Simulation summary

1. Ir [Fm-3m], (3 -1 1) surface, unreconstructed, vicinal to (100): RPBE on rescaled PBEsol geometries (remark: not checked against measurements) WF 5.1 eV
2. ruthenium monoaluminide (RuAl) [Pm$\bar{3}$m], (210) face, 16.0 Å slab, relaxed in the 1×1 cell, cut between atomic planes 0.67 Å apart, with Ru outermost on one side and Al on the other: DFT (r2SCAN) (remark: r2SCAN probably overstates the clean faces' magnetism) WF (on the side cut with Ru outermost) 4.4 eV, WF (on the side cut with Al outermost) 4.3 eV
3. titanium monosilicide (TiSi) [Pnma], (101) face, outer planes as cut: Ti/TiSi/Si/Si at depths of 0.0/1.0/1.4/2.2 Å, axes: 6.5 × 3.6 × 5.0 Å: r²SCAN+rVV10//rev-vdW-DF2 (remark: not checked against measurements) WF 3.2 eV
4. dinickel silicide (Ni$_{2}$Si) [Pnma], (102) face, outer planes as cut: Ni2/Ni2/Ni/Ni at depths of 0.0/0.3/0.8/1.2 Å, axes: 5.0 × 3.7 × 7.0 Å: RPBE//rev-vdW-DF2 (remark: not checked against measurements) WF 4.6 eV; vs measured: Ni2Si (Pnma): work function 4.94 eV
5. PdAl (210) [P2$_{1}$3], outer planes as cut: AlPd/Pd/Al/Al at depths of 0.0/0.2/0.3/0.4 Å: r²SCAN+rVV10//rev-vdW-DF2 (remark: not checked against measurements) WF 4.8 eV
6. cobalt monosilicide (CoSi) [P2$_{1}$3], (201) face, outer planes as cut: Co/Si/Si/Si at depths of 0.0/0.2/0.4/0.8 Å: optB88-vdW//rev-vdW-DF2 (remark: not checked against measurements) WF 4.8 eV; vs measured: CoSi (P213): work function 4.87 eV (polycrystal)
7. copper (Cu) [Fm$\bar{3}$m], brittle cleavage along a (111) sheet of La solutes occupying Cu lattice sites, 4.52 La per nm² or 1 per 4 primitive cells of the plane, neutral cell, cut between atomic planes 2.06 Å apart, with La on the relaxed surface after cleaving: DFT (r2SCAN) WF (of the face with La) 1.9 eV
8. elemental ruthenium (Ru) [P6$_{3}$/mmc], (3$\bar{1}$$\bar{2}$0) face, unreconstructed, terrace ending in a close pair of planes, vicinal to (10-10), second lowest-energy edge termination in PBEsol, whose least coordinated atom is Ru with 5 neighbours: r²SCAN+rVV10 on rescaled PBEsol geometries (remark: not checked against measurements; run without spin, though a magnetic state lies lower) WF 4.4 eV; vs measured: Ru (hcp, P63/mmc): work function 4.71 eV (298 K)